MgZn2Al2 (I4/mmm); r2SCAN; a: 3.885 Å; lattice parameter c: 11.61 Å
orthorhombic LiO2(001) (Pbca, no. 61), 11.0 Å film; r2SCAN; theoretical Eg: 0.59 eV
trigonal MgCdSSe(11-20) (P3m1, no. 156), 6.3 Å film; PBEsol; electron affinity χ: 3.74 eV
monoclinic Na2UTe2O10 (C2/m, no. 12), neutral point defect V_O (site 4 of 5), 30-atom cell, from the pure elements; PBEsol; formation energy: 1.63 eV
rhombohedral SbSeCl (R-3m, no. 166), sheet, 2 layers; r2SCAN+D3(BJ); electron affinity χ: 4.47 eV
TaV4Mo5 (P4/mmm), (110) surface, 8.7 Å film; HSE06 (remark: doubtful); electronic density of states near the Fermi level (within about 0.2 eV): 0.588 states/eV per atom
tetragonal PH4I (P4/nmm, no. 129), point defect Mo_P, 1 in 8; DSH; theoretical largest energy gap near the Fermi level: 3.913 eV; theoretical HOMO-LUMO energy gap ΔEHL: 3.913 eV; total magnetic moment per cell: 1 μ_B; largest local spin magnetic moment μ_spin: 1.103 μ_B
BaMg2Si2 (I4/mmm), (100) surface, 9.2 Å film; r2SCAN; mean nearest-neighbor separation: 2.720 Å; film thickness measured between the outermost atomic centers: 7.010 Å; smallest interatomic separation: 2.383 Å
rhombohedral Pd6AuIn8 (R-3, no. 148), neutral point defect Au_Pd, 30-atom cell, from the pure elements; WC (remark: doubtful: it includes the strain energy of another functional's geometry); formation energy: 0.55 eV
monoclinic Fe2Pt5Ni3 (C2/m, no. 12); r2SCAN; total magnetic moment per atom: 1.09 μ_B/atom
monoclinic MoReS4 (Pm, no. 6), sheet, 2 layers; HSEsol; theoretical Eg: 0.82 eV
hexagonal MgCu3Zn2 (P63/mmc, no. 194); optPBE-vdW (remark: doubtful: it includes the strain energy of another functional's geometry); formation energy from the elements: -0.09 eV per atom
monoclinic TaPtSe3Te (Cm, no. 8); LDA (remark: doubtful: it includes the strain energy of another functional's geometry); formation energy from the elements: -0.46 eV per atom
triclinic NbS3, point defect Pb_Nb (site 1 of 2), 1 in 8; r2SCAN+D3(BJ); ΔE_sub: 3.58 eV
MgLaSn (I4/mmm), (100) surface, 9.1 Å film; r2SCAN+SOC; E_vac − EF: 3.41 eV
orthorhombic BaMgAg(001) (Pnma, no. 62), 4.5 Å film; PBEsol; E_vac − EF: 2.26 eV